compound; system; method; lowest Hirshfeld spin population on one dimethylamido ligand; highest Hirshfeld spin population on one dimethylamido ligand
gaseous Hf(EtCp)(NMe2)2; name: bis(dimethylamido)(ethylcyclopentadienyl)hafnium; ωB97X-D3(BJ); 0.02; 0.03
gaseous SnH2(NMe2)2⁺; doublet, cation of: bis(dimethylamido)dihydridotin; ωB97X-D3(BJ); 0.00; 0.97